DFT results

According to r²SCAN+rVV10//rev-vdW-DF2, the reaction Ru(C2H5)Cp(CO)2* + O* → Ru(cyclo[CCHCHCHCH])(C2H5)(CO)2* + OH* on Ru(10-15) (remark: this method puts whole depositions too far uphill) has a ΔE$_r$ (each adsorbed species calculated separately) of -1.35 eV. At the ωB97M-V//r²SCAN+rVV10 level, the reaction O-H* + (O)2AlMe* → (O)3Al* + CH4 (later ligand exchange; following O-H* + AlMe3 → O-AlMe2* + CH4 and then O-H* + O-AlMe2* → (O)2AlMe* + CH4; the grafted Al is bonded to two O and one OH of the surface) on amorphous SiO2 with 4.1 OH per nm² (1.45 nm² cell) (remark: not checked against measurements; one patch of a glass that a learned potential made) shows a reaction energy to the separated products of 0.08 eV. According to optB88-vdW//r²SCAN+rVV10, the reaction O-H* + Mo(NMe2)4 → O-Mo(NMe2)3* + HNMe2 (Mo(NMe2)4 = tetrakis(dimethylamido)molybdenum) at a full inhibitor layer of bis(dimethylamino)dimethylsilane (bound by SiMe2(NMe2)2 + H* → SiC4H12N* + C2H7N; 1.8 per nm²), less one molecule per cell, on amorphous Al$_2$O$_3$ with 7.2 OH per 100 Å² of surface (1.11 nm² cell) (remark: not checked against measurements; one patch of a glass that a learned potential made; the slab has a lower form) has a reaction energy from the separated reactants to the adsorbed products of -1.63 eV. At the rev-vdW-DF2 level, the elementary step CHNH* → CH* + NH* on HfN(100) with mixed Hf/N termination (remark: not checked against measurements; the program warned about an electronic state) shows a ΔE$_r$ (each adsorbed species calculated separately) of 1.04 eV. At the RPBE//rev-vdW-DF2 level, the elementary step *CH$_2$OH → *HCHO + *H on the Ni/Si-terminated (010) facet of NiSi in the cell setting with b < a < c (remark: not checked against measurements) shows a ΔE$_r$ (each adsorbed species calculated separately) of -0.84 eV. According to RPBE//rev-vdW-DF2, Al(CH$_3$)$_3$F* → Al(CH$_3$)$_2$F* + CH$_3$* on Rh(111) (remark: this method puts whole depositions too far uphill; a bond is so stretched that an adsorbate may be little more than its pieces; a pose with a barely broken bond is lower) has a ΔE$_r$ (each adsorbed species calculated separately) of -0.81 eV. According to RPBE//rev-vdW-DF2, CH$_2$CH* dissociation to CH$_2$C* + H* on Si-terminated PtSi(011) (cell axes ordered b < a < c) (remark: not checked against measurements; the surface itself rearranges) has a ΔE$_r$ (each adsorbed species calculated separately) of 0.75 eV. According to HSE06-D3(BJ)//r²SCAN+rVV10, the etch step (*N)2SiF2 + HF(g) → (*N)SiF3 + *NH (HF breaking the Si-N back bond, with a neighbouring group of the surface as the proton's relay; once the site has reacted with 1 HF; the site also has a dative bond to *NH) on non-crystalline Si$_3$N$_4$ with surface concentrations [NH$_2$] = 4.3 nm⁻² and [NH] = 4.3 nm⁻² (at the Si that starts bonded to F at 1.64, F at 1.68, N at 1.86, N at 1.96 and N at 1.97 Å, whose 1.86 Å bond breaks, 1.16 nm² cell) (remark: not checked against measurements; its edge-sharing tetrahedra may be unusually reactive; one patch of a glass that a learned potential made; one site of one small amorphous model; other bonds change too; the surface is metastable, as it has a lower form) has a product energy relative to the separated reactants of -3.93 eV. According to rev-vdW-DF2//r²SCAN+rVV10, the reaction Hf(NMe2)4 → Hf(NMe2)3* + NMe2* (Hf(NMe2)4 = tetrakis(dimethylamido)hafnium) on clean W(110) (1.13 nm² cell) (remark: not checked against measurements) has a reaction energy from the separated reactants to the adsorbed products of -3.63 eV. According to rev-vdW-DF2//r²SCAN+rVV10, the reaction Ru(EtCp)2 → C14H17Ru* + H* (by C-H scission; Ru(EtCp)2 = bis(ethylcyclopentadienyl)ruthenium) on amorphous MoO$_3$ surface bearing 4.1 OH groups per square nanometer, a model of the native oxide on Mo metal (1.46 nm² cell) (remark: not checked against measurements; one patch of a glass that a learned potential made) has a reaction energy from the separated reactants to the adsorbed products of -0.92 eV. At the r²SCAN+rVV10 level, the reaction CH3* + H* → CH4(g) (recombinative desorption) at a threefold atom at the trench's edge and the dimer atom that it bears (Ga-CH3 and As-H) on β2 phase of the otherwise clean GaAs(001)-(2×4) surface (2.55 nm² cell) (remark: not checked against measurements; the surface rearranged as it relaxed) shows a reaction energy to the separated products of 0.03 eV, a reaction energy to the adsorbed products, before desorption of -0.18 eV and an E$_{des}$ (product) of 0.21 eV. At the RPBE//rev-vdW-DF2 level, the surface reaction TiBr(ads) → Ti(ads) + Br(ads) on Al-terminated Al$_3$Ti(110) (remark: this method puts whole depositions too far uphill; the program warned about an electronic state) shows a ΔE$_r$ (each adsorbed species calculated separately) of 1.00 eV.